ωB97M-V/SMD//B3LYP-D4 run on aqueous cleavage of the Si-O bond of Si(OSi(OH)3)2(OH)-OSi(OH)3 (a cluster model of SiO2) by HF with H3O⁺, 3 further explicit waters, etchant at 1 mol/L, its parts already together, associative path (remark: this method missed its lab check; the change with temperature is unreliable) finished: Gibbs energy barrier at 80 °C (largest rise from the reactants or any minimum reached first) = 76.7 kJ/mol, log10 of the Eyring rate per bond in s⁻¹ (80 °C, 1 mol/L of preassociated etchant) = 1.5
r²SCAN run on Ti-doped wurtzite Al0.75Sc0.25N with Ti on 12.5% of cation sites and charge-compensating vacancies on 4.17% of cation sites, stress-free, one quasi-random Al28Sc12Ti6N48 cell (remark: not checked against measurements) finished: lattice constant a = 3.300 Å, lattice constant c = 4.806 Å